Computed values

* ordered In0.5Ga1.5O3 (Cm), ε_biax = -3% in the (010) plane, all other strains zero: B3LYP calculated energy gap 4.1 eV; vs experimental value: In0.5Ga1.5O3 (alloy): band gap = 4.55 eV (film)
* tetragonal lead titanate (P4mm): B3LYP calculated energy gap 3.6 eV
* Fe2CoNi (P4/mmm), +1% uniaxial deformation along [001], cell otherwise fixed: LAK calculated energy gap 0.0 eV
* InGaAl2As3Sb (P21): DFT-HSE06 calculated energy gap 1.4 eV